With OFR2, we obtain for FePt4Pd (P4/mmm) a N(E) within ~0.2 eV of EF of 1.252 states/eV per atom, a spin polarization around the Fermi energy of 3.24 % and a largest single-site spin moment (m_max) of 3.038 Bohr magnetons.
Calculations on Fe2AlGe (Fm-3m) with GGA-PBEsol yield a N(E) within ~0.4 eV of EF of 0.873 states/eV per atom, a largest single-site spin moment (m_max) of 0.000 Bohr magnetons and a spin polarization around the Fermi energy of -1.50 %.
Calculations on N-site P in Ta2CN (P-3m1) (1 of 8 replaced) with GGA-PBEsol yield a ΔE_sub of 2.06 eV.
Calculations on the (100) In5GaSb6 surface (C2) (20.5-Å-thick slab) with PBEsol+D3(BJ) yield an EA of 4.10 eV.
With OFR2, we obtain for the (110) surface of CaHfNi2 (P4/mmm) (6.8 Å film) a N(E) within ~0.2 eV of EF of 0.664 states/eV per atom.
Calculations on the (11-20) surface of W2MoCrN4 (P-6m2) (4.2 Å film) with WC yield an E_vac − EF of 3.98 eV.
With r²SCAN, we obtain for B substituting for C in RbCuC2 (P42/mmc) (1 in 16) a total magnetic moment per cell of 1 Bohr magnetons and a largest single-site spin moment (m_max) of 0.184 Bohr magnetons.
With HSE, we obtain for the (110) surface of Mg2PdBi (P4/mmm) (7.0 Å film) a N(E) within ~0.2 eV of EF of 0.223 states/eV per atom.
Calculations on Ag2WSe4 (I-42m) with r2SCAN+rVV10 yield a hole conductivity effective mass (directional harmonic mean) of 0.689 m_0.
Calculations on Ti3Rh (Cmcm) with rev-vdW-DF2 yield a N(E) within ~0.2 eV of EF of 1.003 states/eV per atom.
With HSE, we obtain for the (001) ScFe4P2 surface (P4_2/mnm) (7.0-Å-thick slab) a calculated energy band gap of 0.00 eV.
Calculations on ZrIrPtZn (I-4m2) with GGA-PBEsol yield a cell volume per atom of 15.6 Å3/atom.